Computed values

Crystal; Symmetry; System; Method; Computed band gap [eV]
Ga5InN6; Cm, No. 8; +1% axial strain in the [001] direction; HSE06@PBE; 2.31
AlGaInP3; Imm2, No. 44; -; GW (G₀W₀@PBE); 2.11